{"compound": "Ir2Te3", "space_group": "Pbcn", "method": "r²SCAN", "calculated VBM–CBM gap [eV]": 0.0}
{"compound": "CdK2S4Sn(100) surface", "space_group": "C2", "system": "7.1 Å film", "method": "HISS", "calculated VBM–CBM gap [eV]": 3.4, "measured": "bulk CdK2S4Sn (monoclinic): band gap 2.2 eV"}
{"compound": "Ag2GaBO4", "space_group": "I-4", "system": "(100) surface, 7.3 Å film", "method": "HSE03", "calculated VBM–CBM gap [eV]": 2.1}
{"compound": "RhAsP", "space_group": "P21/c", "method": "WC", "calculated VBM–CBM gap [eV]": 0.6}
{"compound": "MgPdGa", "system": "(10-10) film, about 8 Å thick (on the ordered crystal's own axes), with Al for the outermost Ga", "method": "HSE06", "calculated VBM–CBM gap [eV]": 0.0}
{"compound": "CoOs3V4", "space_group": "Im-3m", "method": "r²SCAN", "calculated VBM–CBM gap [eV]": 0.0}
{"compound": "AgInNi2(10-10) surface", "space_group": "P-3m1", "system": "10.2 Å film", "method": "r²SCAN", "calculated VBM–CBM gap [eV]": 0.0}
{"compound": "MoNb3W4(110) surface", "space_group": "P4mm", "system": "11.2 Å film", "method": "HSEsol", "calculated VBM–CBM gap [eV]": 0.0}
{"compound": "Ti4Nb3Pt2", "space_group": "P-3m1", "method": "PBEsol", "calculated VBM–CBM gap [eV]": 0.0}
{"compound": "GaMo2W", "space_group": "P4_2/mmc", "method": "vdW-DF2", "calculated VBM–CBM gap [eV]": 0.0}
{"compound": "Co2Hf2In", "system": "slab cut parallel to the (100) plane, about 7 Å thick (on the ordered crystal's own axes), with Mn for the outermost Co", "method": "HSEsol", "calculated VBM–CBM gap [eV]": 0.0}
{"compound": "CaY2O4", "space_group": "Fd-3m", "method": "HSE06", "calculated VBM–CBM gap [eV]": 5.8}
{"compound": "Al2Te3", "space_group": "R-3", "method": "MS2", "calculated VBM–CBM gap [eV]": 0.2, "measured": "Al2Te3 (phase not stated): band gap 2.5 eV"}
{"compound": "AsCoS(010) surface", "space_group": "Pmn2_1", "system": "4.5 Å film", "method": "HISS", "calculated VBM–CBM gap [eV]": 0.0, "measured": "bulk AsCoS (cobaltite, Pca21): band gap 0.6 eV (298 K)"}
{"compound": "Cu2MgZn6", "space_group": "C2/m", "method": "HISS", "calculated VBM–CBM gap [eV]": 0.0}
{"compound": "BrClHNa(010) surface", "space_group": "Cm", "system": "6.6 Å film", "method": "HSE06", "calculated VBM–CBM gap [eV]": 5.4}
{"compound": "Zr2PtGe", "system": "(010) film, about 8 Å thick (on the ordered crystal's own axes), with Au for the outermost Pt", "method": "HISS", "calculated VBM–CBM gap [eV]": 0.0}
{"compound": "Ge2La3PdSn3(10-10) surface", "space_group": "P-62m", "system": "13.2 Å film", "method": "HSE06", "calculated VBM–CBM gap [eV]": 0.0}
{"compound": "CaGa4Ni(001) surface", "space_group": "Pmma", "system": "13.6 Å film", "method": "HSE06", "calculated VBM–CBM gap [eV]": 0.0}
{"compound": "Ca4Au2Ge", "space_group": "R-3m", "method": "v2-sregTM", "calculated VBM–CBM gap [eV]": 0.0}
{"compound": "PbTe2Zn", "space_group": "P3m1", "method": "GW (G0W0 from r2SCAN)", "calculated VBM–CBM gap [eV]": 0.9}
{"compound": "CoFe2Ni2Pt", "space_group": "P4mm", "method": "HSE06", "calculated VBM–CBM gap [eV]": 0.0}
{"compound": "V3N5", "space_group": "Cmcm", "method": "r²SCAN", "remark": "doubtful: the gap is so narrow that the bands may be crossed or inverted", "calculated VBM–CBM gap [eV]": 0.1}
{"compound": "Al3AsGaSb3(11-20) surface", "space_group": "P3m1", "system": "8.5 Å film", "method": "sX-LDA", "calculated VBM–CBM gap [eV]": 1.5}
{"compound": "Al2Pd", "system": "slab cut parallel to the (110) plane, about 15 Å thick, with Cd for the outermost Al", "method": "HSE06", "calculated VBM–CBM gap [eV]": 0.0}
{"compound": "CrRh2(0001) surface", "space_group": "P6_3/mmc", "system": "12.7 Å film", "method": "HSE06", "calculated VBM–CBM gap [eV]": 0.0}
{"compound": "GdPd2Si", "space_group": "Pnma", "method": "HSE06", "calculated VBM–CBM gap [eV]": 0.0}
{"compound": "Pt5In", "system": "(010) film, about 12 Å thick, with Cu for the outermost Pt", "method": "HSE06", "calculated VBM–CBM gap [eV]": 0.0}
{"compound": "La3NiSn", "space_group": "P63/mmc", "system": "(10-10) surface, 12.8 Å film", "method": "PBEsol", "calculated VBM–CBM gap [eV]": 0.0}
{"compound": "F6NiPd(11-20) surface", "space_group": "R-3", "system": "12.3 Å film", "method": "HISS", "calculated VBM–CBM gap [eV]": 3.7}
{"compound": "AlCs6Sb3(010) surface", "space_group": "P2_1/m", "system": "6.4 Å film", "method": "HSE12s", "calculated VBM–CBM gap [eV]": 0.4}
{"compound": "CrHf2Rh(110) surface", "space_group": "P4/mmm", "system": "4.5 Å film", "method": "HSE06", "calculated VBM–CBM gap [eV]": 0.0}